Formula; Case; Theory; Partial charge of the reacting Ti atom at the transition state from Bader analysis [e]; Partial charge of the reacting C atom at the transition state from Bader analysis [e]; Partial charge of the reacting O atom at the transition state from Bader analysis [e]
clean TiN(100) surface; "reaction C5H9O2* → C5H9O* + O* at a full inhibitor layer of pivalic acid (bound by tBuCOOH → C5H9O2* + ½ H2; 3.9 per nm²), 1.78 nm² surface unit cell"; r2SCAN+rVV10; 1.94; 0.66; -0.95